Computed values

According to HSE06 hybrid DFT, Li3AsS3Te (#160) has a computed bandgap energy of 2.41 eV.

According to PET-OMat-S (machine-learned potential), CuSi2 (#225) (remark: without LO-TO splitting) has a highest optical phonon frequency at Γ of 231 cm⁻¹.

According to MACE-MPA-0 (machine-learned potential), UCaBa2O6 (#225) (remark: without LO-TO splitting) has a highest optical phonon frequency at Γ of 742 cm⁻¹.

At the HSE06 hybrid DFT level, InZr6Hf (#38) (+0.8% [001] uniaxial strain) shows a computed bandgap energy of 0.00 eV.

According to DFT (PBEsol), BiAlTe (#62) has a ρ of 6.612 g/cm³, a ⟨dNN⟩ of 2.706 Å, a length of lattice vector a of 16.69 Å, a lattice constant b of 4.281 Å, a cell length c of 5.111 Å and a mean distance d_avg of the 4 nearest atoms from the Al site of 2.717 Å.

According to optB86b-vdW, Si6CSn4Ge (P1) has an average DOS within approximately ±0.4 eV of the Fermi level of 0.097 states/eV per atom.

According to r2SCAN meta-GGA, Li2Lu2Pd2SnSi (R3m) (on the lattice of Li2Lu2Pd2SiGe) has a ⟨dNN⟩ of 2.683 Å and a mean distance d_avg of the 8 nearest atoms from the Sn site of 2.787 Å.

At the r2SCAN meta-GGA level, Sn3SeTe2 (I4/mmm) (at 4 GPa) shows a length of lattice vector a of 4.324 Å, a cell length c of 18.30 Å, a ρ of 6.700 g/cm³, a ⟨dNN⟩ of 2.995 Å, a shortest Sn nearest-neighbour distance of 2.930 Å and a maximum first-shell bond length around tin of 3.131 Å.

According to r2SCAN meta-GGA, Y2TaCo2 (Immm) (-1.5% biaxial strain in the (001) plane) has an average DOS within approximately ±0.2 eV of the Fermi level of 0.866 states/eV per atom, an E_strain of 6.147 meV atom⁻¹ and an average in-plane normal stress (+ tensile, − compressive) of -3.507 GPa.

At the r2SCAN+rVV10 level, CoOBr (Pmmn) shows a ρ of 5.568 g/cm³, a ⟨dNN⟩ of 2.040 Å, a length of lattice vector a of 3.131 Å, a lattice constant b of 3.710 Å, a cell length c of 7.950 Å and a mean distance d_avg of the 4 nearest atoms from the Co site of 1.937 Å.

At the DFT-LDA level, IrY4Te3 (#65) shows an average DOS within approximately ±0.2 eV of the Fermi level of 0.652 states/eV per atom.

At the HSE12s level, CrSbS2 (#12) shows a computed bandgap energy of 0.00 eV.